Simulation summary

PBEsol run on InGa5As6 (space group P31m), (10-10) surface, 18.2 Å film finished: mean nearest-neighbour (NN) spacing = 2.452 Å, film thickness t from the outermost nuclear positions = 16.96 Å, shortest nearest-neighbor distance = 2.395 Å
r2SCAN+D3(BJ) run on Ga2TeS (space group R3m), isolated sheet, 2 layers thick finished: mean nearest-neighbour (NN) spacing = 2.462 Å, thickness t measured between outermost atomic centres = 12.80 Å, average interlayer spacing = 8.083 Å
PBEsol run on hcp metallic silver (space group P6_3/mmc), (0001) surface plane, t_film = 18.8 Å finished: mean nearest-neighbour (NN) spacing = 2.849 Å, film thickness t from the outermost nuclear positions = 16.53 Å, shortest nearest-neighbor distance = 2.849 Å
LDA run on thortveitite (scandium pyrosilicate) (space group C2/m), (110) surface plane, t_film = 15.1 Å finished: mean nearest-neighbour (NN) spacing = 1.702 Å, film thickness t from the outermost nuclear positions = 14.22 Å, shortest nearest-neighbor distance = 1.609 Å
PBE run on bcc columbium, (001) surface plane, t_film = 6.6 Å finished: mean nearest-neighbour (NN) spacing = 2.775 Å, film thickness t from the outermost nuclear positions = 4.647 Å, shortest nearest-neighbor distance = 2.775 Å
PBEsol run on Co3Fe2Ni (space group Pmm2), (110) surface plane, t_film = 6.0 Å finished: mean nearest-neighbour (NN) spacing = 2.420 Å, film thickness t from the outermost nuclear positions = 4.138 Å, shortest nearest-neighbor distance = 2.389 Å
PBEsol run on WMo2 (space group I4/mmm), (110) surface, 4.4 Å film finished: mean nearest-neighbour (NN) spacing = 2.551 Å, film thickness t from the outermost nuclear positions = 2.033 Å, shortest nearest-neighbor distance = 2.551 Å
PBE run on Li2CuGe (space group F-43m), (110) surface plane, t_film = 4.2 Å finished: mean nearest-neighbour (NN) spacing = 2.448 Å, film thickness t from the outermost nuclear positions = 2.662 Å, shortest nearest-neighbor distance = 2.353 Å
PBE run on Al4P2AsSb (space group R3m), (11-20) surface plane, t_film = 10.1 Å finished: mean nearest-neighbour (NN) spacing = 2.425 Å, film thickness t from the outermost nuclear positions = 9.396 Å, shortest nearest-neighbor distance = 2.323 Å
PBE run on Li2Au3Sn (space group C2/m), (010) surface plane, t_film = 6.3 Å finished: mean nearest-neighbour (NN) spacing = 2.747 Å, film thickness t from the outermost nuclear positions = 4.498 Å, shortest nearest-neighbor distance = 2.699 Å
PBE run on HfGeN2O (space group Cc), (010) surface plane, t_film = 9.3 Å finished: mean nearest-neighbour (NN) spacing = 1.825 Å, film thickness t from the outermost nuclear positions = 8.874 Å, shortest nearest-neighbor distance = 1.759 Å
PBEsol run on InAl2P3 (space group I-4m2), (100) surface plane, t_film = 4.0 Å finished: mean nearest-neighbour (NN) spacing = 2.332 Å, film thickness t from the outermost nuclear positions = 3.068 Å, shortest nearest-neighbor distance = 2.289 Å